ωB97X-D3(BJ) run on gaseous Ta(OH)F4 finished: dipole moment = 2.24 D